Calculations on Ag2 Br8 Pu1 in C2/m with HSE06 yield a calculated VBM–CBM gap of 1.54 eV.
Calculations on Ag1 Al1 in R-3m with r2SCAN yield a volume-normalized absorption cross section of a small nanosphere in water (400–700 nm) of 8.0 μm²/μm³ and a volume-normalized absorption cross section of a small nanosphere in water (700–1350 nm) of 2.1 μm²/μm³.
Calculations on Zn7Al in P-6m2 with r2SCAN yield a formation enthalpy of 0.03 eV per atom.
With r²SCAN+rVV10, we obtain for As1 Ba1 I1 Sr1 in R3m a calculated smallest same-k valence-to-conduction gap with SOC of 1.59 eV.
Calculations on Cu1 Ir1 Zn6 in Pmm2 with r2SCAN yield a calculated band gap including spin-orbit coupling of 0.00 eV.
Calculations on Br1 Li10 N3 in P-6m2 with r2SCAN yield a me* (∥ ab) of 0.40 m_e and an electron effective mass me* along the c direction of 0.36 m_e.
Calculations on Tl2Pt2O7 in Fd-3m with r2SCAN yield a ratio of bulk modulus to shear modulus of 2.13, a compressional wave velocity of 5.31 km/s, a transverse speed of sound of 2.86 km/s, a Debye sound velocity vD of 3.19 km/s, a Debye temperature TD of 415 K and a κL,min of 1.2 W/m·K.
Calculations on Au2 Sc1 Zr1 in P4/mmm with r2SCAN yield a ρ × λ (worst axis) of 12.8 ×10⁻¹⁶ Ω m².
Calculations on Ba1 Cu9 Ge4 in I4/mcm with r2SCAN yield a wavelength at the reflectance minimum of 700 nm and a reflectance at the dip minimum of 60 %.
Calculations on V2CrPd8 in C2/m with r2SCAN yield an occupation n_3d per V atom of 3.7, a band center ε_3d − EF of occupied V states of -2.03 eV, an occupation n_3d per Cr atom of 4.8, a band center ε_3d − EF of occupied Cr states of -1.63 eV, an occupation n_4d per Pd atom of 9.3 and a band center ε_4d − EF of occupied Pd states of -3.10 eV.
With r2SCAN, we obtain for O4 U1 Zn1 in Cmmm an average Bader charge of Zn of 1.43 e, an average Bader charge of U of 3.01 e and an average Bader charge of O of -1.11 e.
With r2SCAN, we obtain for TiMnCo2Ir2Ga2 in P-4m2 an ε2 at 3 eV excluding the intraband (Drude) term of 25 and an ε2 at 5 eV excluding the intraband (Drude) term of 11.